Calculations on the (10-1) surface of BaPbS4 [C2] with r²SCAN yield a surface energy σ of 0.24 J/m².
Calculations on Sc2Al2Si11C11O6 [P3m1, trigonal] with r²SCAN yield an ε_∞ (r2SCAN) of 5.53.
Calculations on Rb2GdLuO4 [P2/m, monoclinic] with r²SCAN+rVV10 yield a cell volume per atom of 16.7 Å³ per atom.
With r²SCANh, we obtain for Ag15Al16RhSe24S8 [P1, triclinic] (remark: the magnetic order is undecided) a magnetic moment per atom of 0.03 μB per atom.
Calculations on Ca2Ir2Al [C2/c, monoclinic] with r²SCAN yield a rigidity modulus of 38 GPa and a Young modulus of 100 GPa.
With r²SCANh, we obtain for MgUHf22O24N16 [Pm, monoclinic] a calculated band gap of 2.74 eV.
Calculations on a neutral missing tellurium atom in NaAcTe2 [R-3m, rhombohedral] (Te-rich conditions) with r²SCAN+rVV10 yield a defect formation energy of 4.48 eV.
With the study of adsorption in HSE06+D4 (starting from r²SCAN's structures), we obtain for a (110) slab of chalcopyrite AgGaSe2 (slab: large) a ΔE_ads of H (HSE06-D4) of 0.92 eV.
Calculations on NaSc7Ta2C6Cl6 [C2/m, monoclinic] with r²SCAN yield a cell volume per atom of 16.3 Å³ per atom.
With HSE, we obtain for brownmillerite-type Ca2Al2O5 a magnetic moment per atom of 0.00 μB per atom.
With r²SCAN, we obtain for a (20-21) slab of hexagonal diamond Si a surface energy σ of 1.43 J/m². Measurements on Si (Fd-3m) find a surface energy of 1.23 J/m² ({111} implied).
Calculations on P2O3 [P21] with DD-RSH-CAM yield a calculated band gap of 2.68 eV.
Calculations on LuRhO3 [Pnma, orthorhombic] with r²SCAN yield a bulk elastic modulus of 211 GPa.
Calculations on phosphorus at the sulfur position in RbZn3GaS5 [P222_1, orthorhombic] with the study of a defect (r²SCAN, against HSE06's band edges, with one trapped carrier's self-interaction removed) yield a peak position of the acceptor luminescence band of 1.42 eV and a defect formation energy E_f (E_F at midgap, most favorable chemical potentials) of 0.32 eV.
With r²SCAN, we obtain for a (010) slab of Fe2NiSi3 [Cmmm, orthorhombic] a surface energy σ of 1.27 J/m².
With band alignment in G0W0 (on r²SCAN's bands), we obtain for the (010) surface of BiGaHf2Ti4O16 [P2/c] a G0W0 ionization potential of 9.24 eV and an electron affinity χ of the lowest-energy surface from G_0W_0 of 5.92 eV.
Calculations on Sc18Co8Ga4GeSi [P4/mmm] with r²SCAN yield a ρ of 4.83 g/cm3, a decomposition energy (negative if stable) of 69 meV atom⁻¹, an E_coh of 4.50 eV/atom and a DOS(E_F) of 0.45 per eV per atom.
Calculations on Ag16PdTa14WO48 [R-3, rhombohedral] with r²SCANh yield a cell volume per atom of 12.0 Å³ per atom.
Calculations on Ag2HgSnTe3S [Cm, monoclinic] with HSE yield a calculated minimum direct band gap of 0.53 eV.
With r²SCAN, we obtain for Cu2BeSiTe4 [Pc, monoclinic] a ρ of 5.59 g/cm3, a decomposition energy (negative if stable) of 15 meV atom⁻¹ and an E_coh of 3.37 eV/atom.
With r²SCAN, we obtain for a (210) slab of MgCr3N4 [Pm-3m, cubic] a surface energy σ of 2.02 J/m².
Calculations on CaCdTe2 [R-3m, rhombohedral] with r²SCAN+rVV10 yield a cell volume per atom of 41.4 Å³ per atom.
With r²SCAN+rVV10, we obtain for NbSe2 [Pm] a ρ of 5.13 g/cm3, an E_coh of 4.95 eV/atom and a DOS(E_F) of 0.249 per eV per atom. Experiment gives NbSe2 (2H, P63/mmc) a density of 6.3 g/cm³.
With r²SCAN+rVV10, against HSE06's band edges, we obtain for boron at the carbon position in T2-MgAl2C2 a donor transition level below the conduction band minimum of 2.23 eV, an acceptor level above the VBM of 0.63 eV, a depth of the defect's deepest level from the nearer band edge of 0.63 eV, a peak position of the acceptor luminescence band of 1.49 eV and a defect capture barrier E_b (classical) of 1.49 eV.